Calculated properties

compound & symmetry & system & functional & valence band maximum below the vacuum level [eV] & experiment \\
\hline
Al2GaP2As & P3m1, no. 156 & (11-20) surface, 5.9 Å film & GGA-PBEsol & 5.5 & - \\
anatase-type ZrO2 & I41/amd & (110) surface, 5.6 Å film & RPBE & 6.5 & - \\
Ga2AlAs3 & P3m1 & (11-20) surface, 8.0 Å film & GGA-PBEsol & 5.1 & - \\
w-AlN & - & (10-10) surface, 10.8 Å film & vdW-DF-cx & 5.7 & AlN (P63mc): ionisation energy = 9.5 eV (air-exposed epitaxial film, unchanged after sputter and anneal, synchrotron ARUPS) \\